Q: What does PBE give for InWO₃ (Pm-3m) (initialized in Pm-3m symmetry)?
A: The atomic volume is 12.9 Å3/atom.

Task: estimate the MACE-MPA-0 (machine-learned potential) result for CuRhAl (P3m1).
Answer: atomic volume 13.6 Å3/atom